Simulation summary

## VGeS4 (I41md)
BEEF-vdW results
remark: doubtful: the cell and its end members may not have kept one structure
mixing energy relative to VS₂ and GeS₂ in the P42/mnm structure: -19.52 meV per atom

## VGe₃S₈ (Immm, no. 71)
MACE-MPA-0 (machine-learned potential) results
remark: not the ground state; doubtful: the cell and its end members may not have kept one structure
mixing energy relative to VS₂ and GeS₂ in the P42/mnm structure: -2.822 meV per atom